First-principles data

r2SCAN gives tetragonal (P42/nmc) HfO2 with Sc on 6.25% of the cation sites and V on 6.25% of the cation sites (stress-free, one quasi-random Hf28Sc2V2O64 cell) (remark: not checked against measurements; the tetragonal cell is distorted, and is tetragonal only on average) a shortest lattice parameter of the pseudocubic cell of 5.054 Å, an intermediate-length cell edge in the pseudocubic setting of 5.064 Å and a maximum pseudocubic lattice parameter of 5.204 Å.

r²SCAN+rVV10 predicts that orthorhombic antipolar ZrO2 (space group No. 61, Pbca) containing beryllium on 3.12% of its cation sites and charge-balancing oxygen vacancies on 1.56% of its O sites (epitaxially strained to the (001) plane of the polar phase at -2% biaxial strain, in its own lowest-energy orientation, single Zr31BeO63 SQS) (remark: not checked against measurements) has a shortest lattice parameter of the pseudocubic cell of 4.976 Å, an intermediate-length cell edge in the pseudocubic setting of 5.164 Å and a maximum pseudocubic lattice parameter of 5.263 Å.

PBEsol predicts that orthorhombic antipolar Hf0.5Zr0.5O2 (space group No. 61, Pbca) containing zinc on 3.12% of its cation sites and charge-balancing oxygen vacancies on 1.56% of its O sites (epitaxially strained to the (111) plane of the polar phase at +2% biaxial strain, in its own lowest-energy orientation, single Zr16Hf15ZnO63 SQS) (remark: not checked against measurements) has a shortest lattice parameter of the pseudocubic cell of 5.062 Å, an intermediate-length cell edge in the pseudocubic setting of 5.103 Å and a maximum pseudocubic lattice parameter of 5.282 Å.

LDA predicts that vacancy-compensated In-doped Pca2₁ HfO2, In on 6.25% of cation sites and vacancies on 1.56% of O sites (epitaxially strained to the (111) plane of the polar phase at -2% biaxial strain, in its own lowest-energy orientation, single Hf30In2O63 SQS) (remark: not checked against measurements) has a shortest lattice parameter of the pseudocubic cell of 4.961 Å, an intermediate-length cell edge in the pseudocubic setting of 4.979 Å and a maximum pseudocubic lattice parameter of 5.146 Å.

r2SCAN predicts that orthorhombic antipolar HfO2 (space group No. 61, Pbca) containing yttrium on 6.25% of its cation sites and charge-balancing oxygen vacancies on 1.56% of its O sites (epitaxially strained to the (001) plane of the polar phase at -2% biaxial strain, in its own lowest-energy orientation, single Hf30Y2O63 SQS) (remark: not checked against measurements) has a shortest lattice parameter of the pseudocubic cell of 4.945 Å, an intermediate-length cell edge in the pseudocubic setting of 5.156 Å and a maximum pseudocubic lattice parameter of 5.260 Å.

PBEsol predicts that tin-doped HfO2 in the polar Pca2_1 phase, Sn on 6.25% of cation sites (epitaxially strained to the (111) plane of the polar phase at 0% biaxial strain, in its own lowest-energy orientation, single Hf30Sn2O64 SQS) (remark: not checked against measurements) has a shortest lattice parameter of the pseudocubic cell of 5.014 Å, an intermediate-length cell edge in the pseudocubic setting of 5.043 Å and a maximum pseudocubic lattice parameter of 5.236 Å.

HSE06 gives tetragonal (P42/nmc) Hf0.5Zr0.5O2:La,Cl with La at a cation-site fraction of 6.25% and Cl at an anion-site fraction of 3.12% (relaxed lattice parameters and positions (zero stress), one Hf15Zr15La2O62Cl2 SQS, no configurational averaging) (remark: not checked against measurements; the tetragonal cell is distorted, and is tetragonal only on average) a shortest lattice parameter of the pseudocubic cell of 5.151 Å, an intermediate-length cell edge in the pseudocubic setting of 5.194 Å and a maximum pseudocubic lattice parameter of 5.255 Å.

LDA predicts that Pca2₁ Hf0.5Zr0.5O2 with Al on 6.25% and Ta on 6.25% of the cation sites (epitaxially strained to the (001) plane of the polar phase at 0% biaxial strain, in its own lowest-energy orientation, single Hf14Zr14Al2Ta2O64 SQS) (remark: not checked against measurements) has a shortest lattice parameter of the pseudocubic cell of 4.958 Å, an intermediate-length cell edge in the pseudocubic setting of 4.990 Å and a maximum pseudocubic lattice parameter of 5.193 Å.

r2SCAN gives tetragonal (P42/nmc) ZrO2:Sc,H with Sc at a cation-site fraction of 3.12% and H at an anion-site fraction of 1.56% (relaxed lattice parameters and positions (zero stress), one Zr31ScO63H SQS, no configurational averaging) (remark: not checked against measurements) a shortest lattice parameter of the pseudocubic cell of 5.090 Å, an intermediate-length cell edge in the pseudocubic setting of 5.090 Å and a maximum pseudocubic lattice parameter of 5.219 Å.

HSE06 gives P21/c-phase ZrO2 with 6.25% of the cation sites taken by Sc and 3.12% of the anion sites taken by Cl (relaxed lattice parameters and positions (zero stress), one Zr30Sc2O62Cl2 SQS, no configurational averaging) (remark: not checked against measurements) a shortest lattice parameter of the pseudocubic cell of 5.162 Å, an intermediate-length cell edge in the pseudocubic setting of 5.248 Å and a maximum pseudocubic lattice parameter of 5.288 Å.

r2SCAN predicts that P42/nmc ZrO2 containing 3.12 cation% Sr, compensating O vacancies on 1.56% and further uncompensated O vacancies on 3.12% of the O sites (relaxed lattice parameters and positions (zero stress), one Zr31SrO61 SQS, no configurational averaging) (remark: not checked against measurements; the tetragonal cell has distorted in this method) has a shortest lattice parameter of the pseudocubic cell of 5.114 Å, an intermediate-length cell edge in the pseudocubic setting of 5.124 Å and a maximum pseudocubic lattice parameter of 5.208 Å.

r²SCAN+rVV10 gives the P21/c monoclinic phase of Hf0.5Zr0.5O2 with Y dopants on 12.5% of cation sites and Mo co-dopants on 6.25% (relaxed lattice parameters and positions (zero stress), one Hf13Zr13Y4Mo2O64 SQS, no configurational averaging) (remark: not checked against measurements) a shortest lattice parameter of the pseudocubic cell of 5.134 Å, an intermediate-length cell edge in the pseudocubic setting of 5.233 Å and a maximum pseudocubic lattice parameter of 5.279 Å.

LDA predicts that antipolar orthorhombic (Pbca) ZrO2 with Ga on 12.5% of the cation sites and compensating vacancies on 3.12% of the O sites (clamped to the polar phase's (111) plane at +2% biaxial strain, in its own lowest orientation, one quasi-random Zr28Ga4O62 cell) (remark: not checked against measurements) has a shortest lattice parameter of the pseudocubic cell of 5.015 Å, an intermediate-length cell edge in the pseudocubic setting of 5.071 Å and a maximum pseudocubic lattice parameter of 5.203 Å.

r²SCAN+rVV10 predicts that vacancy-compensated Sc-doped Pca2₁ Hf0.5Zr0.5O2, Sc on 12.5% of cation sites and vacancies on 3.12% of O sites (epitaxially strained to the (001) plane of the polar phase at -2% biaxial strain, in its own lowest-energy orientation, single Hf14Zr14Sc4O62 SQS) (remark: not checked against measurements) has a shortest lattice parameter of the pseudocubic cell of 4.943 Å, an intermediate-length cell edge in the pseudocubic setting of 5.111 Å and a maximum pseudocubic lattice parameter of 5.254 Å.

LDA predicts that vacancy-compensated La-doped Pca2₁ HfO2, La on 6.25% of cation sites and vacancies on 1.56% of O sites (epitaxially strained to the (111) plane of the polar phase at +1% biaxial strain, in its own lowest-energy orientation, single Hf30La2O63 SQS) (remark: not checked against measurements) has a shortest lattice parameter of the pseudocubic cell of 5.024 Å, an intermediate-length cell edge in the pseudocubic setting of 5.062 Å and a maximum pseudocubic lattice parameter of 5.229 Å.

PBEsol predicts that antipolar orthorhombic (Pbca) HfO2 with Al on 12.5% of the cation sites and compensating vacancies on 3.12% of the O sites (clamped to the polar phase's (001) plane at -2% biaxial strain, in its own lowest orientation, one quasi-random Hf28Al4O62 cell) (remark: not checked against measurements) has a shortest lattice parameter of the pseudocubic cell of 4.877 Å, an intermediate-length cell edge in the pseudocubic setting of 5.055 Å and a maximum pseudocubic lattice parameter of 5.139 Å.

PBEsol predicts that Hf0.5Zr0.5O2:Ag (6.25 cat%) in the monoclinic P21/c phase with compensating V_O on 4.69% of sites (relaxed lattice parameters and positions (zero stress), one Hf15Zr15Ag2O61 SQS, no configurational averaging) (remark: not checked against measurements) has a shortest lattice parameter of the pseudocubic cell of 5.120 Å, an intermediate-length cell edge in the pseudocubic setting of 5.186 Å and a maximum pseudocubic lattice parameter of 5.303 Å.

PBEsol gives antipolar orthorhombic (Pbca) ZrO2 with La on 3.12% of the cation sites and V on 3.12% of the cation sites (stress-free, one quasi-random Zr30LaVO64 cell) (remark: not checked against measurements) a shortest lattice parameter of the pseudocubic cell of 5.033 Å, an intermediate-length cell edge in the pseudocubic setting of 5.084 Å and a maximum pseudocubic lattice parameter of 5.253 Å.

PBEsol gives non-polar orthorhombic (Pbcn) Hf0.5Zr0.5O2 with C on 3.12% of the anion sites and compensating vacancies on 3.12% of the O sites (stress-free, one quasi-random Hf16Zr16C2O60 cell) (remark: not checked against measurements) a shortest lattice parameter of the pseudocubic cell of 4.952 Å, an intermediate-length cell edge in the pseudocubic setting of 5.177 Å and a maximum pseudocubic lattice parameter of 5.655 Å.

PBEsol predicts that HfO2 in the tetragonal P42/nmc phase with S at an anion-site fraction of 1.56% (Hf32O63S cell at its equilibrium lattice parameters) (remark: not checked against measurements; the tetragonal cell is distorted, and is tetragonal only on average) has a shortest lattice parameter of the pseudocubic cell of 5.093 Å, an intermediate-length cell edge in the pseudocubic setting of 5.108 Å and a maximum pseudocubic lattice parameter of 5.249 Å.

r2SCAN gives tetragonal (P42/nmc) ZrO2 with Al on 12.5% of the cation sites and compensating vacancies on 3.12% of the O sites (clamped to the polar phase's (001) plane at +2% biaxial strain, in its own lowest orientation, one quasi-random Zr28Al4O62 cell) (remark: not checked against measurements; the tetragonal cell is distorted, and is tetragonal only on average) a shortest lattice parameter of the pseudocubic cell of 5.049 Å, an intermediate-length cell edge in the pseudocubic setting of 5.138 Å and a maximum pseudocubic lattice parameter of 5.372 Å.

r2SCAN predicts that Y+P co-substituted Hf0.5Zr0.5O2 with the tetragonal P42/nmc structure (cation-site fractions: 6.25% Y, 6.25% P) (relaxed lattice parameters and positions (zero stress), one Hf14Zr14Y2P2O64 SQS, no configurational averaging) (remark: not checked against measurements; the tetragonal cell is distorted, and is tetragonal only on average) has a shortest lattice parameter of the pseudocubic cell of 5.089 Å, an intermediate-length cell edge in the pseudocubic setting of 5.120 Å and a maximum pseudocubic lattice parameter of 5.207 Å.

LDA predicts that orthorhombic antipolar HfO2 (space group No. 61, Pbca) containing scandium on 6.25% of its cation sites and charge-balancing oxygen vacancies on 1.56% of its O sites (epitaxially strained to the (111) plane of the polar phase at -3% biaxial strain, in its own lowest-energy orientation, single Hf30Sc2O63 SQS) (remark: not checked against measurements) has a shortest lattice parameter of the pseudocubic cell of 4.904 Å, an intermediate-length cell edge in the pseudocubic setting of 4.964 Å and a maximum pseudocubic lattice parameter of 5.117 Å.

PBEsol gives tetragonal (P42/nmc) HfO2 with Al on 9.38% of the cation sites and V on 9.38% of the cation sites (stress-free, one quasi-random Hf26Al3V3O64 cell) (remark: not checked against measurements; the tetragonal cell is distorted, and is tetragonal only on average) a shortest lattice parameter of the pseudocubic cell of 4.999 Å, an intermediate-length cell edge in the pseudocubic setting of 5.024 Å and a maximum pseudocubic lattice parameter of 5.238 Å.

LDA gives Hf0.5Zr0.5O2:Li (6.25 cat%) in the monoclinic P21/c phase with compensating V_O on 4.69% of sites (relaxed lattice parameters and positions (zero stress), one Hf15Zr15Li2O61 SQS, no configurational averaging) (remark: not checked against measurements) a shortest lattice parameter of the pseudocubic cell of 5.081 Å, an intermediate-length cell edge in the pseudocubic setting of 5.119 Å and a maximum pseudocubic lattice parameter of 5.244 Å.

LDA gives antipolar orthorhombic (Pbca) HfO2 with Al on 3.12% of the cation sites, Y on 3.12% of the cation sites and compensating vacancies on 1.56% of the O sites (stress-free, one quasi-random Hf30AlYO63 cell) (remark: not checked against measurements) a shortest lattice parameter of the pseudocubic cell of 4.952 Å, an intermediate-length cell edge in the pseudocubic setting of 5.010 Å and a maximum pseudocubic lattice parameter of 5.170 Å.

r²SCAN+rVV10 gives tetragonal (P42/nmc) HfO2 with Ba on 6.25% of the cation sites and Ta on 12.5% of the cation sites (stress-free, one quasi-random Hf26Ta4Ba2O64 cell) (remark: not checked against measurements; the tetragonal cell is distorted, and is tetragonal only on average) a shortest lattice parameter of the pseudocubic cell of 5.106 Å, an intermediate-length cell edge in the pseudocubic setting of 5.144 Å and a maximum pseudocubic lattice parameter of 5.204 Å.

PBEsol predicts that non-polar orthorhombic (Pbcn) HfO2 with Be on 3.12% of the cation sites and compensating vacancies on 1.56% of the O sites (clamped to the polar phase's (001) plane at -2% biaxial strain, in its own lowest orientation, one quasi-random Hf31BeO63 cell) (remark: not checked against measurements) has a shortest lattice parameter of the pseudocubic cell of 4.932 Å, an intermediate-length cell edge in the pseudocubic setting of 5.125 Å and a maximum pseudocubic lattice parameter of 5.704 Å.

r²SCAN+rVV10 gives o-ZrO2 (Pca2₁, polar) (coherent with the (101) plane of the polar phase at +1% biaxial strain, in its own most stable orientation) (remark: not checked against measurements) a shortest lattice parameter of the pseudocubic cell of 5.073 Å, an intermediate-length cell edge in the pseudocubic setting of 5.111 Å and a maximum pseudocubic lattice parameter of 5.292 Å.

r²SCAN+rVV10 predicts that vacancy-compensated Gd-doped Pca2₁ Hf0.5Zr0.5O2, Gd on 6.25% of cation sites and vacancies on 1.56% of O sites (epitaxially strained to the (001) plane of the polar phase at +2% biaxial strain, in its own lowest-energy orientation, single Hf15Zr15Gd2O63 SQS) (remark: not checked against measurements) has a shortest lattice parameter of the pseudocubic cell of 5.000 Å, an intermediate-length cell edge in the pseudocubic setting of 5.159 Å and a maximum pseudocubic lattice parameter of 5.374 Å.

HSE06 predicts that Sc+P co-substituted Hf0.5Zr0.5O2 with the tetragonal P42/nmc structure (cation-site fractions: 6.25% Sc, 6.25% P) (relaxed lattice parameters and positions (zero stress), one Hf14Zr14Sc2P2O64 SQS, no configurational averaging) (remark: not checked against measurements; the tetragonal cell is distorted, and is tetragonal only on average) has a shortest lattice parameter of the pseudocubic cell of 5.074 Å, an intermediate-length cell edge in the pseudocubic setting of 5.100 Å and a maximum pseudocubic lattice parameter of 5.184 Å.

r2SCAN predicts that monoclinic (P21/c) HfO2 with Sr on 3.12% of the cation sites, compensating vacancies on 1.56% of the O sites and uncompensated vacancies on 1.56% of the O sites (stress-free, one quasi-random Hf31SrO62 cell) (remark: not checked against measurements) has a shortest lattice parameter of the pseudocubic cell of 5.117 Å, an intermediate-length cell edge in the pseudocubic setting of 5.195 Å and a maximum pseudocubic lattice parameter of 5.293 Å.